- CsLiPuBr5 (C2/c): r2SCAN+rVV10 effective density of valence states at 300 K 1.2e+21 per cm³, distance to the next valence band of its spin 0.00 eV, distance to the valence top of the other spin 1.78 eV
- LiCaCrF6 (P-31c): r2SCAN+U effective density of valence states at 300 K 3.7e+21 per cm³, distance to the next valence band of its spin 0.00 eV, distance to the valence top of the other spin 2.32 eV
- GaAm2SbO7 (Imma): DFT-r2SCAN effective density of valence states at 300 K 2.1e+20 per cm³, distance to the next valence band of its spin 0.06 eV, distance to the valence top of the other spin 2.17 eV
- Ca11Mn2N10 (Cm): DFT-r2SCAN effective density of valence states at 300 K 1.2e+20 per cm³, distance to the next valence band of its spin 0.09 eV, distance to the valence top of the other spin 0.30 eV
- RuP3O9 (P21/c): DFT-r2SCAN effective density of valence states at 300 K 3e+20 per cm³, distance to the next valence band of its spin 0.00 eV, distance to the valence top of the other spin 0.37 eV
- ZnFe3O(PO4)3 (P21/m): r2SCAN+U effective density of valence states at 300 K 2.7e+20 per cm³, distance to the next valence band of its spin 0.31 eV, distance to the valence top of the other spin 0.11 eV
- Bi9Si6O26 (P1): DFT-r2SCAN effective density of valence states at 300 K 3.5e+20 per cm³, distance to the next valence band of its spin 0.03 eV, distance to the valence top of the other spin 0.01 eV
- MgCr2S4 (P-3m1): r2SCAN+rVV10 effective density of valence states at 300 K 1.5e+20 per cm³, distance to the next valence band of its spin 0.84 eV, distance to the valence top of the other spin 0.99 eV
- Na4MnSbO6 (P1): r2SCAN+U effective density of valence states at 300 K 3.6e+20 per cm³, distance to the next valence band of its spin 1.23 eV, distance to the valence top of the other spin 1.48 eV
- Rb4N2Cl3 (C2/c): r2SCAN+rVV10 effective density of valence states at 300 K 7.6e+20 per cm³, distance to the next valence band of its spin 0.00 eV
- CsLiNbCl6 (P-31c): r2SCAN+rVV10 effective density of valence states at 300 K 1.3e+21 per cm³, distance to the next valence band of its spin 0.00 eV, distance to the valence top of the other spin 2.58 eV
- Cm4Zr3TiO14 (R-3m): DFT-r2SCAN effective density of valence states at 300 K 8.7e+19 per cm³, distance to the next valence band of its spin 0.11 eV, distance to the valence top of the other spin 0.10 eV
- C13H11CuN3O2S (P-1): r2SCAN+rVV10 effective density of valence states at 300 K 1.1e+21 per cm³, distance to the next valence band of its spin 0.03 eV, distance to the valence top of the other spin 0.02 eV
- Ba8Ni6N7 (C2/c): DFT-r2SCAN effective density of valence states at 300 K 2e+20 per cm³, distance to the next valence band of its spin 0.00 eV, distance to the valence top of the other spin 0.04 eV
- KCr(CO3)(PO4) (P21): r2SCAN+U effective density of valence states at 300 K 9e+19 per cm³, distance to the next valence band of its spin 0.14 eV, distance to the valence top of the other spin 0.47 eV
- CePrO2Te (I4mm): DFT-r2SCAN effective density of valence states at 300 K 1.3e+21 per cm³, distance to the next valence band of its spin 1.28 eV, distance to the valence top of the other spin 1.35 eV
- Ba6AmO8 (Fm-3m): DFT-r2SCAN effective density of valence states at 300 K 7.7e+19 per cm³, distance to the next valence band of its spin 0.33 eV, distance to the valence top of the other spin 1.31 eV
- Ra2AmSnO6 (Fm-3m): DFT-r2SCAN effective density of valence states at 300 K 4.9e+19 per cm³, distance to the next valence band of its spin 0.36 eV, distance to the valence top of the other spin 1.29 eV
- TlPuSiS4 (P-1): r2SCAN+rVV10 effective density of valence states at 300 K 9e+20 per cm³, distance to the next valence band of its spin 0.00 eV, distance to the valence top of the other spin 1.05 eV
- NpHCl2 (P63/mmc): r2SCAN+rVV10 effective density of valence states at 300 K 1.9e+21 per cm³, distance to the next valence band of its spin 0.00 eV
- BaCuPuS3 (Cmcm): DFT-r2SCAN effective density of valence states at 300 K 2.1e+19 per cm³, distance to the next valence band of its spin 0.19 eV, distance to the valence top of the other spin 1.16 eV
- Mn3O4F2 (C2/m): r2SCAN+U effective density of valence states at 300 K 2.9e+20 per cm³, distance to the next valence band of its spin 0.01 eV, distance to the valence top of the other spin 0.04 eV
- C4H4N2O10V4Zn (Cmcm): r2SCAN+rVV10 effective density of valence states at 300 K 3.7e+20 per cm³, distance to the next valence band of its spin 0.00 eV, distance to the valence top of the other spin 2.01 eV
- CrBr2·2H2O (C2/m): r2SCAN+U+rVV10 effective density of valence states at 300 K 1.1e+20 per cm³, distance to the next valence band of its spin 1.17 eV, distance to the valence top of the other spin 2.43 eV
- C4H6Cl2CuN2O2 (Pc): r2SCAN+rVV10 effective density of valence states at 300 K 7.2e+20 per cm³, distance to the next valence band of its spin 0.00 eV, distance to the valence top of the other spin 0.29 eV
- RbNaNbCl6 (P-31c): r2SCAN+rVV10 effective density of valence states at 300 K 2e+20 per cm³, distance to the next valence band of its spin 0.00 eV, distance to the valence top of the other spin 2.59 eV
- double perovskite Ba2ZnReO6: DFT-r2SCAN effective density of valence states at 300 K 7.1e+20 per cm³, distance to the next valence band of its spin 2.40 eV, distance to the valence top of the other spin 2.42 eV
- KEuHgSb (F-43m): r2SCAN+rVV10 effective density of valence states at 300 K 2.6e+20 per cm³, distance to the next valence band of its spin 0.14 eV, distance to the valence top of the other spin 0.59 eV
- KMnCrCl6 (P-31c): r2SCAN+U+rVV10 effective density of valence states at 300 K 5.7e+20 per cm³, distance to the next valence band of its spin 0.00 eV, distance to the valence top of the other spin 1.05 eV
- TlEuI3 (Cmcm): r2SCAN+rVV10 effective density of valence states at 300 K 2.9e+21 per cm³, distance to the next valence band of its spin 0.00 eV, distance to the valence top of the other spin 2.51 eV
- ZnCoPuO6 (P-31c): r2SCAN+U effective density of valence states at 300 K 1e+21 per cm³, distance to the next valence band of its spin 0.00 eV, distance to the valence top of the other spin 0.00 eV
- Cs3MnF7 (P4/mbm): r2SCAN+U effective density of valence states at 300 K 1.6e+21 per cm³, distance to the next valence band of its spin 0.00 eV, distance to the valence top of the other spin 0.00 eV